Computed values

formula	space group	method	RPA-based ideal brittle fracture toughness K<sub>G</sub> [MPa √m]
ZnGeN<sub>2</sub>	P-4m2	derived from our DFT code (r²SCAN), and from the RPA on the lowest face (on RPBE's orbitals, with r²SCAN's relaxation)	1.03
BaBe3O4	P-62c	derived from our DFT code (r²SCAN), and from the RPA on the lowest face (on RPBE's orbitals, with r²SCAN's relaxation)	0.58
RaHfO3	Pm-3m	derived from our DFT code (r²SCAN), and from the RPA on the lowest face (on RPBE's orbitals, with r²SCAN's relaxation)	0.83
zinc-blende BP	F-43m	derived from VASP (r²SCAN), and from the RPA on the lowest face (on RPBE's orbitals, with r²SCAN's relaxation)	1.34
AlN	F-43m	derived from VASP (r²SCAN), and from the RPA on the lowest face (on RPBE's orbitals, with r²SCAN's relaxation)	1.29
AlSiCN	P3m1	derived from our DFT code (r²SCAN), and from the RPA on the lowest face (on RPBE's orbitals, with r²SCAN's relaxation)	1.44